* hexagonal La2O3 in P-3m1, complex of Zr replacing La and a vacancy on the O sublattice (Zr(La)–V(O)), defect charge: -2, total spin: 3/2, site: O, coordination: 4 La, mean distance: 2.39 Å, approx. point group: C3v: r2SCAN on HSE06 geometries net spin on all the La atoms 1.79 electrons, net spin on all the O atoms 0.90 electrons, net spin on all the Zr atoms 0.32 electrons